W3ZrO8 in P1, No. 1
functional: DFT-PBE
mean W–neighbor distance (7 nearest neighbors): 2.088 Å

WZr3O8 in P1, No. 1
functional: DFT-PBE
mean W–neighbor distance (7 nearest neighbors): 2.095 Å